orthorhombic NiPdGeSi [Pmn2_1], As at the Si position (As_Si), substituted fraction x = 1/8
functional: SevenNet-0 (machine-learned potential)
remark: doubtful: it relaxed to a cell whose proportions differ from the given one's by over 8%
substitution energy: 0.66 eV

(10-10)-oriented rhombohedral Nb2CO surface [R-3m], d_slab = 3.7 Å
functional: PBE
mean distance to the nearest neighbour: 2.127 Å
distance between the film's outermost nuclei: 3.448 Å
shortest distance between two atoms: 2.019 Å